Simulation summary

Formula & System & Method & Remark & Result \\
\hline
(2×1)-reconstructed Si(100) carrying one F on every dimer atom & etch step (*Si)2(*SiF)Si• + CHF3(g) → (*Si)2(*SiF)SiF + CHF2(g) (the dangling bond taking F from CHF3), 1.18 nm² supercell & HSE06-D3(BJ)//r²SCAN+rVV10 & not checked against measurements & binding energy of the reactant on the surface before reaction (negative if bound) -0.23 eV; overall reaction energy, separated reactants to separated products -0.12 eV; E(adsorbed products) − E(separated reactants) -0.35 eV; energy change on desorption of the gaseous product 0.23 eV \\
amorphous SiO2 with 1.4 free OH per nm² & etch step (*O)2SiF2 + Cl2(g) → (*O)SiClF2 + *OCl (Cl2 breaking the Si-O back bond; once the site has reacted with 1 HF), at the Si that starts bonded to F at 1.58, F at 1.58, O at 1.59 and O at 1.60 Å, whose 1.59 Å bond breaks, 1.45 nm² cell & HSE06-D3(BJ)//r²SCAN+rVV10 & not checked against measurements; one patch of a glass that a learned potential made; one site of one small amorphous model; the surface is metastable, as it has a lower form & initial-state adsorption energy E$_{ad}$ (negative for binding) -0.40 eV; energy of reaction (infinitely separated reactants to product) 1.21 eV; relative energy of the product at the best site found (separated reactants as zero) 1.18 eV \\